With r2SCAN+rVV10, we obtain for atomic O adsorbed on a free monolayer of h-BN (adsorbate surface density 0.74 × 10¹⁸ m⁻²) a shortest bond from adsorbate O to surface N of 1.50 Å and a shortest bond from adsorbate O to surface B of 1.46 Å.